When hexagonal VBN₂(202̄1) surface [P6₃mc, No. 186] is calculated with DFT (r2SCAN) (remark: may be polar), the surface energy is 1.67 J/m².
We ran r²SCAN+rVV10 on tetragonal Ag₄CoS₃ [I4/mmm, No. 139] and found that its density is 7.34 g/cm³, its energy above competing phases is 250 meV/atom, its cohesive energy is 3.36 eV/atom and its states at Fermi level is 0.45 per eV per atom.
We ran DFT (r2SCAN) on Cu6FeO8 [Fm-3m] and found that its density is 5.10 g/cm³, its energy above competing phases is 57 meV/atom, its cohesive energy is 4.23 eV/atom and its states at Fermi level is 0.07 per eV per atom.
We ran r²SCAN+U on orthorhombic Zn₄TiO₅ [Pmn2₁, No. 31] and found that its density is 5.44 g/cm³ and its energy above competing phases is 94 meV/atom.